Simulation summary

1. cleavage of the Si–C bond in Si(OH)F2-CH3, a molecular model of low-k organosilicate glass, by aqueous H3PO4, 3 additional explicit water molecules, 1 M etchant, associative mechanism: r2SCAN-D4/SMD//B3LYP-D4 (remark: this method missed its lab check) overall free-energy barrier ΔG‡ (25 °C, largest climb from the reactants or any earlier minimum) 145.2 kJ mol⁻¹, log10 of the Eyring rate constant per bond (s⁻¹) at 25 °C and 1 M etchant -12.6